First-principles data

Crystal	Case	Functional	Remark	+2/+1 trap level above the valence band edge of 4H-SiC [eV]	Energy of the 4H-SiC CBM above the +2/+1 transition level [eV]	(+2/+1) charge transition level above the VBM of amorphous SiO2 [eV]	EC − Et (+2/+1, a-SiO2) [eV]
a C vacancy near the interface of SiO2 on 4H-SiC(1-100)	2.0 Å into the 4H-SiC from interface 1, at a site bonded to 4 Si	HSE06 hybrid DFT	one site in one model; the defect moves or rebonds away from this site; includes a wider rearrangement of the stack; this method missed its lab check	1.53	1.61	3.68	3.79